{"compound": "hexagonal In2TeSe", "space_group": "P-6m2, No. 187", "system": "electrons", "method": "HSE06 with spin–orbit coupling", "maximum PF/τ at room temperature [×10¹⁰ W/(m K² s)]": 1.3, "maximum PF/τ at 600 K [×10¹⁰ W/(m K² s)]": 3.4, "maximum PF/τ at 900 K [×10¹⁰ W/(m K² s)]": 5.8}
{"compound": "monoclinic Ca2HfZrN4", "space_group": "P2/m, No. 10", "system": "holes", "method": "r²SCAN with spin–orbit coupling", "remark": "The undoped crystal's own electrons and holes change the coefficient by 10 μV/K or more up to 10¹⁸ per cm³ at 900 K, and the second set's often at heavier doping and lower temperature too. Those values hang on the gap, and on giving electrons and holes the same relaxation time. r2SCAN usually makes a gap too narrow. HSE06 gives these bands a gap of 1.37 eV", "maximum PF/τ at room temperature [×10¹⁰ W/(m K² s)]": 6.1, "maximum PF/τ at 600 K [×10¹⁰ W/(m K² s)]": 20, "maximum PF/τ at 900 K [×10¹⁰ W/(m K² s)]": 45}
{"compound": "NASICON-type KSn2(PO4)3", "system": "holes", "method": "r²SCAN with spin–orbit coupling", "remark": "The holes are so heavy that they may hop rather than move in bands, which the calculation assumes", "maximum PF/τ at room temperature [×10¹⁰ W/(m K² s)]": 4.0, "maximum PF/τ at 600 K [×10¹⁰ W/(m K² s)]": 4.1, "maximum PF/τ at 900 K [×10¹⁰ W/(m K² s)]": 4.6}
{"compound": "monoclinic Zn2Si2SbAs3", "space_group": "C2, No. 5", "system": "holes", "method": "HSE06 with spin–orbit coupling", "maximum PF/τ at room temperature [×10¹⁰ W/(m K² s)]": 7.3, "maximum PF/τ at 600 K [×10¹⁰ W/(m K² s)]": 28, "maximum PF/τ at 900 K [×10¹⁰ W/(m K² s)]": 57}
{"compound": "monoclinic Ag2CdGeTe2Se2", "space_group": "C2, No. 5", "system": "electrons", "method": "r²SCAN with spin–orbit coupling", "remark": "The undoped crystal's own electrons and holes change the coefficient by 10 μV/K or more up to 10¹⁸ per cm³ at 600 K and up to 10¹⁹ at 900 K, and the second set's often at heavier doping and lower temperature too. Those values hang on the gap, and on giving electrons and holes the same relaxation time. r2SCAN usually makes a gap too narrow. HSE06 gives these bands a gap of 0.67 eV", "highest power factor normalised by the relaxation time at room temperature with a Seebeck coefficient of magnitude no less than 100 microvolts per K [×10¹⁰ W/(m K² s)]": 0.96, "highest power factor normalised by the relaxation time at 600 K with a Seebeck coefficient of magnitude no less than 100 microvolts per K [×10¹⁰ W/(m K² s)]": 3.7}
{"compound": "tetragonal BaSr3Sb2O", "space_group": "I4mm, No. 107", "system": "holes", "method": "HSE06 with spin–orbit coupling", "maximum PF/τ at room temperature [×10¹⁰ W/(m K² s)]": 5.1, "maximum PF/τ at 600 K [×10¹⁰ W/(m K² s)]": 10, "maximum PF/τ at 900 K [×10¹⁰ W/(m K² s)]": 16}
{"compound": "KAlMo2O8", "space_group": "P-3m1", "system": "holes", "method": "r²SCAN with spin–orbit coupling", "maximum PF/τ at room temperature [×10¹⁰ W/(m K² s)]": 12, "maximum PF/τ at 600 K [×10¹⁰ W/(m K² s)]": 27, "maximum PF/τ at 900 K [×10¹⁰ W/(m K² s)]": 33}
{"compound": "orthorhombic AuAlTe2", "space_group": "Ibam, No. 72", "system": "holes", "method": "r²SCAN with spin–orbit coupling", "highest power factor normalised by the relaxation time at 600 K with a Seebeck coefficient of magnitude no less than 100 microvolts per K [×10¹⁰ W/(m K² s)]": 10}
{"compound": "orthorhombic calcium metaplumbate", "space_group": "Pnma, No. 62", "system": "electrons", "method": "HSE06 with spin–orbit coupling", "maximum PF/τ at room temperature [×10¹⁰ W/(m K² s)]": 2.6, "maximum PF/τ at 600 K [×10¹⁰ W/(m K² s)]": 7.4, "maximum PF/τ at 900 K [×10¹⁰ W/(m K² s)]": 13}
{"compound": "hexagonal Y3CuSiS7", "space_group": "P6_3, No. 173", "system": "holes", "method": "r²SCAN with spin–orbit coupling", "maximum PF/τ at room temperature [×10¹⁰ W/(m K² s)]": 6.2, "maximum PF/τ at 600 K [×10¹⁰ W/(m K² s)]": 8.7, "maximum PF/τ at 900 K [×10¹⁰ W/(m K² s)]": 9.4}
{"compound": "CaMg(PO4)F", "space_group": "C2/c", "system": "holes", "method": "r²SCAN with spin–orbit coupling", "remark": "The holes are so heavy that they may hop rather than move in bands, which the calculation assumes", "maximum PF/τ at room temperature [×10¹⁰ W/(m K² s)]": 20, "maximum PF/τ at 600 K [×10¹⁰ W/(m K² s)]": 25}
{"compound": "monoclinic gallium(III) telluride", "space_group": "Cc, No. 9", "system": "electrons", "method": "r²SCAN with spin–orbit coupling", "remark": "The undoped crystal's own electrons and holes change the coefficient by 10 μV/K or more up to 10¹⁸ per cm³ at 900 K, and the second set's often at heavier doping and lower temperature too. Those values hang on the gap, and on giving electrons and holes the same relaxation time. r2SCAN usually makes a gap too narrow. HSE06 gives these bands a gap of 1.15 eV", "highest power factor normalised by the relaxation time at room temperature with a Seebeck coefficient of magnitude no less than 100 microvolts per K [×10¹⁰ W/(m K² s)]": 9.9}
{"compound": "half-Heusler LiInSn", "system": "electrons", "method": "HSE06 with spin–orbit coupling", "maximum PF/τ at room temperature [×10¹⁰ W/(m K² s)]": 14, "maximum PF/τ at 600 K [×10¹⁰ W/(m K² s)]": 55, "maximum PF/τ at 900 K [×10¹⁰ W/(m K² s)]": 120}
{"compound": "AgInW2O8", "space_group": "P2/c", "system": "electrons", "method": "HSE06 with spin–orbit coupling", "maximum PF/τ at room temperature [×10¹⁰ W/(m K² s)]": 12, "maximum PF/τ at 600 K [×10¹⁰ W/(m K² s)]": 17, "maximum PF/τ at 900 K [×10¹⁰ W/(m K² s)]": 18}
{"compound": "orthorhombic Sc2TiO5", "space_group": "Cmc2_1, No. 36", "system": "electrons", "method": "r²SCAN with spin–orbit coupling", "maximum PF/τ at room temperature [×10¹⁰ W/(m K² s)]": 16, "maximum PF/τ at 600 K [×10¹⁰ W/(m K² s)]": 26, "maximum PF/τ at 900 K [×10¹⁰ W/(m K² s)]": 29}
{"compound": "hexagonal SmMgGa", "space_group": "P-62m, No. 189", "system": "holes", "method": "DFT-HSE06", "maximum PF/τ at room temperature [×10¹⁰ W/(m K² s)]": 1.9, "maximum PF/τ at 600 K [×10¹⁰ W/(m K² s)]": 5.8, "maximum PF/τ at 900 K [×10¹⁰ W/(m K² s)]": 8.3}